FrPbI3 (Cmcm), temperature: 200, mass of: Fr, mass: 132.9
functional: Boltzmann equation in r2SCAN+rVV10, with Fr's mass set to 132.9
relative coherence contribution to the lattice thermal conductivity at 200 K (BTE, r2SCAN, one element's mass changed): 15 %
relative weight of four-phonon processes in the scattering of heat-conducting phonons at 200 K after changing the mass of one atomic species (r2SCAN Boltzmann transport): 12 %
phonon MFP at 50% κL accumulation at 200 K from the r2SCAN BTE with the atomic mass of one element modified: 6.5 nm
κph,a (200 K, r2SCAN BTE, modified mass for one atomic species): 0.74 W m-1 K-1
b-direction κph at 200 K from the Peierls–Boltzmann equation at the r²SCAN level, with one element assigned a different atomic mass: 0.44 W m-1 K-1
κph ∥ c (200 K, phonon BTE, DFT-r2SCAN, modified mass for one element): 0.94 W m-1 K-1